| Formula | Symmetry | System | Method | Remark | Result | lab value |
|---|---|---|---|---|---|---|
| BaZn2AlGe | I4mm | - | BLYP | doubtful: it includes the strain energy of another functional's geometry | E_f -0.35 eV per atom | - |
| TiRu2IrCo4 | C2/m | Fe on the Co site (site 1 of 3), 1/16 substitution | HSE06 | - | spin polarization near the Fermi level 4.69 %; largest single-site spin moment (m_max) 2.935 Bohr magnetons | - |
| SrCaZn2Sn2 | P3m1 | - | PBEsol | - | elastic tensor component C33 41.75 GPa; elastic tensor component C44 46.88 GPa; νH 0.200; aggregate compressional wave velocity VP 3.983 km s⁻¹; transverse sound velocity vt of the polycrystalline aggregate 2.439 km s⁻¹; Debye temperature from elastic constants 276.6 K | - |
| Ba2Sr2S3O | I4/mmm | - | r2SCAN | - | CBM effective mass 0.45 m_e | - |
| Fe7NiB4 | Amm2 | neutral Fe vacancy (site 2 of 5), 36-atom supercell, elemental reference states | PBEsol | - | ΔEf 2.26 eV | - |
| RhCo2 | P4/nmm | - | PET-OMat-S (machine-learned potential) | - | mean atomic volume 12.0 Å³ per atom | - |
| RbLiH2Br4 | I222 | - | PBEsol | - | ρ_calc 3.237 g/cc; nearest-neighbor distance averaged over all atoms 2.041 angstrom; unit cell dimension a 6.059 angstrom; cell length b 8.004 angstrom; length of lattice vector c 8.759 angstrom; mean nearest-neighbor distance dNN(Br) 1.714 angstrom | - |
| Mn2Cu2N | P4/mmm | - | PET-OMat-S (machine-learned potential) | - | enthalpy of mixing ΔH_mix from the Pm-3m end members Cu4N and Mn4N 189.7 meV/atom | - |
| Sr2CaIr | Pnma | neutral Ca vacancy, 32-atom supercell, elemental reference states | r2SCAN | - | ΔEf 2.02 eV | - |
| ZrSe2 (zirconium(IV) selenide) | P63mc | - | LDA (VWN) | - | computed Eg 0.36 eV | ZrSe2 (phase not stated): band gap = 1.2 eV (single crystal, 298 K, indirect, E perpendicular to c, optical transmission) |
| K3Na3BiSb | Cm | - | PET-OMat-S (machine-learned potential) | - | modulus of rigidity (Hill average) 6.59 GPa; modulus of elasticity (Hill average) 16.92 GPa; max. Γ phonon freq. (computed cell) 164.0 cm⁻¹; enthalpy of mixing ΔH_mix from the P3m1 end members K3Na3Bi2 and K3Na3Sb2 0.881 meV/atom; νH 0.285; aggregate compressional wave velocity VP 2.772 km s⁻¹ | - |
| NaBeSb | P63/mmc | Ge on the Sb site, 1/8 substitution | PBEsol | doubtful: the moment doesn't fit the electron count, so bands are partly filled on this k-mesh | total spin moment per cell 0.507 Bohr magnetons; largest single-site spin moment (m_max) 0.062 Bohr magnetons | - |
| TiNb3 | P4/mmm | Sc substituting for Nb (next to 4 Nb and 4 Ti), 16.7% Sc | MS-B86bl | - | average DOS within approximately ±0.4 eV of the Fermi level 1.468 states/eV per atom | - |
| TaNb2C2 | R-3m | - | PBEsol | - | mean atomic volume 12.6 Å³ per atom | - |
| Ba2MgAu6Si(10-10) | R-3m | 7.8 Å thick film | r2SCAN | - | nearest-neighbor distance averaged over all atoms 2.693 angstrom; film thickness (nucleus to nucleus) 7.104 angstrom; minimum atomic pair distance r_min 2.415 angstrom | - |
| YScCS | P63mc | - | PBEsol | - | mean atomic volume 16.7 Å³ per atom | - |